First-principles data

rev-vdW-DF2 run on pristine (111) facet of Al, ordered monolayer of the alcohol C12H26O (R-OH → RO* + ½ H2, R = dodecyl), 3.63 molecules/nm², 1 per cell (remark: this kind of calculation missed its lab check; such tilts were far too large) finished: tilt of the tails from the surface normal = 49 degrees